SiMe3(NHSiMe3) adsorbed on bare Si(100), with buckled dimers (p(2×2)), coverage 0.85 per nm², intact / rev-vdW-DF2//r²SCAN+rVV10 (remark: the same calculation in r2SCAN+rVV10 missed its lab check; at best metastable, as a reacted form is lower in r2SCAN+rVV10) / E_ads (negative for stable adsorption): -1.04 eV